r2SCAN+D4 predicts that ordered InP0.5As0.5 (#122) (ε_[001] = +1%, uniaxial) has a calculated band gap of 0.6 eV.